1. non-crystalline In–Ga–Zn oxide with [In]:[Ga]:[Zn] = 2:1:2, O atom (bonded to 3 In and 1 Zn; 3.71 Å from the defect) at an O vacancy holding two H (charge 0; as two H on metals; the missing O was bonded to 3 In and 1 Zn; nearest metals In at 2.0 Å, Zn at 2.1 Å, In at 2.2 Å, In at 2.3 Å and Zn at 3.6 Å): r2SCAN meta-GGA (remark: not checked against measurements; a learned potential made the glass; with the core hole its sign may differ) initial-state ΔBE(O 1s) vs. the O mean in the defect-free film 0.62 eV, O 1s binding energy shift in the initial-state approximation, relative to the same atom without the defect 0.10 eV
2. antipolar orthorhombic Pbca ZrO2 with cation fractions of 3.12% zinc and 3.12% tungsten, stress-free, Zr30ZnWO64 SQS supercell, one configuration: DFT-LDA (remark: not checked against measurements) ΔE relative to the polar Pca2_1 phase -13.2 meV per formula unit
3. luzonite Ga0.75Al0.25As (P-43m), Cl substitutional on As (Cl_{As}), ordered alloy: r2SCAN with HSE06 band edges E_ZPL (hole capture, initial charge 0) 1.04 eV, Franck-Condon shift dFC for capture of a hole by a center of charge 0 1.17 eV, crossing-point barrier for nonradiative multiphonon hole capture by the center in charge state 0 0.00 eV
4. reaction Ru(EtCp)(dmpd)* → Ru(cyclo[C(CH2CH3)CCHCHCH])(dmpd)* + H* on Ru(10-15) precovered with 5.9 CO per nm², 1.69 nm² cell, dmpd: 2,4-dimethylpentadienyl: harmonic transition-state theory on r2SCAN+rVV10//rev-vdW-DF2 (remark: the same calculation in rev-vdW-DF2 missed its lab check on clean surfaces' barriers; the barrier may be too high, as the path starts above the reactants' lowest state; any barrier to entering the layer is left out; may be too fast, as any rise to the separated fragments isn't counted) log10 of the unblocked reaction probability per gas-surface encounter at 300 °C (no blocking by the layer) 0.0
5. polar orthorhombic Hf0.5Zr0.5O2 (Pca2₁) with N on 3.12% of anion sites, charge-compensated by vacancies on 1.56% of O sites, -2% biaxially strained (001) film, disorder represented by a single Hf16Zr16O61N2 SQS, concerted polarization flip, polar and spacer layers exchanging roles: HSE06 on r2SCAN+rVV10 geometries (remark: not checked against measurements) activation barrier for ferroelectric switching 67.8 meV per formula unit
6. non-crystalline In–Ga–Zn oxide with [In]:[Ga]:[Zn] = 10:1:1, In atom (bonded to 5 O; 2.89 Å from the defect) at interstitial H (charge -1; as H on metal; nearest metals Ga at 1.6 Å, In at 2.9 Å, In at 3.1 Å, Zn at 3.2 Å and In at 3.3 Å): LAK on r2SCAN geometries (remark: such values missed their lab check, which had only other elements; a learned potential made the glass; the structure isn't a minimum in HSE06; usually not the lowest form at this charge) C_Q(¹¹⁵In) 287 MHz
7. the reaction Al(CH3)3* → Al(CH3)2* + CH3* on Mo(110) precovered with 5.3 Cl per nm², 1.12 nm² cell: harmonic transition-state theory on RPBE//rev-vdW-DF2 (remark: the layer rearranges into a higher form than its reference, and a lower one may exist; may be too fast, as any rise to the separated fragments isn't counted) log10 of the unblocked reaction probability per gas-surface encounter at 300 °C (no blocking by the layer) -11.5
8. sixfold-coordinated site on the α-AlF3 (01-12) surface, reaction Al* + F* + CF3COOH(g) → Al(CF3COO)* + HF(g) at a top Al atom (originally bonded to 6 F), cell area 1.92 nm²: ωB97M-V//r2SCAN+rVV10 (remark: not checked against measurements) energy change on ligand uptake -1.08 eV
9. Al3Pd2 (P-3m1), freestanding 0.84-nm-thick (11-20)-oriented thin film, number of atomic layers N = 4: r2SCAN meta-GGA (remark: this method missed its lab check on elements' work functions) workfunction ϕ 4.74 eV
10. bare (100)-oriented TiC surface, ordered monolayer of the thiol C4H10S (R-SH → RS* + ½ H2, R = butyl), packing density 4.29 molecules/nm², 2 per supercell: r2SCAN+rVV10 on rev-vdW-DF2 geometries (remark: not checked against measurements) SAM formation energy per molecule vs the unfunctionalized surface and gas-phase precursor (negative if exothermic) -0.94 eV, work function of the bare surface 4.55 eV
11. CHCHCH* → C2H2* + CH* on Pt(111): r2SCAN+rVV10//rev-vdW-DF2 (remark: not checked against measurements) energy of reaction with all species adsorbed separately -0.55 eV
12. non-crystalline In–Ga–Zn oxide with [In]:[Ga]:[Zn] = 1:3:2, O atom (bonded to 1 In and 2 Ga; 2.84 Å from the defect) at an O vacancy holding one H (charge +1; as H on metal; the missing O was bonded to 2 Ga and 2 Zn; nearest metals Zn at 1.7 Å, Ga at 1.9 Å, Ga at 2.3 Å, Zn at 2.4 Å and Ga at 3.4 Å): LAK on r2SCAN geometries (remark: such values missed their lab check; a learned potential made the glass) ¹⁷O C_Q 4.68 MHz
13. non-crystalline In–Ga–Zn oxide with [In]:[Ga]:[Zn] = 3:1:2, In atom (with a share of the trapped electrons; neighbours O at 2.16, 2.21, 2.25 and 2.43 Å; nearest metal Ga at 2.73 Å; 2.66 Å from the defect) at interstitial H (charge -1; as a hydroxyl; nearest metals Ga at 2.6 Å, In at 2.7 Å, In at 2.7 Å, Zn at 2.8 Å and Zn at 2.8 Å): r2SCAN ΔSCF (remark: not checked against measurements; a learned potential made the glass; metals trap two of the electrons, and in HSE06 such forms are almost never as stable as charge +1; includes a lasting rearrangement of the glass; without the cell's charged background, about 0.2 eV higher per unit of positive charge) core-electron binding energy shift ΔCEBE of In 3d from the In mean in the defect-free film -0.04 eV
14. CH2CH(a) → CH2C(a) + H(a) on Ti5Si3(0001)-Si/Ti: harmonic transition-state theory on rev-vdW-DF2 (remark: this method missed its lab check on barriers; the program warned about an electronic state) base-10 logarithm of the forward reaction rate constant in s⁻¹ at 200 °C 5.2, base-10 logarithm of the forward reaction rate constant in s⁻¹ at 300 °C 6.6, base-10 logarithm of the forward reaction rate constant in s⁻¹ at 400 °C 7.7
15. amorphous InGaZnO4 quenched at 3 K/ps, In atom (bonded to 5 O; 3.70 Å from the defect) at an O vacancy holding one H (charge +1; as H on metal; the missing O was bonded to 2 In and 2 Zn; nearest metals Zn at 1.9 Å, In at 2.0 Å, Zn at 2.3 Å, In at 2.4 Å and Ga at 3.4 Å): HSE06 on r2SCAN geometries (remark: such values missed their lab check, which had only other elements; a learned potential made the glass) C_Q(¹¹⁵In) -269 MHz
16. second transition state in the aqueous cleavage of the Si-O bond of Si(CH3)(OH)2-OSiH3 (a low-k organosilicate cluster model) by HF2⁻, 2 further explicit waters, etchant at 1 mol/L, associative path; at this point: Si-O breaks and H transfer: B3LYP-D4/C-PCM Si–O_LG distance (LG: leaving group) 1.977 Å, unsigned wavenumber of the imaginary mode 118 cm-1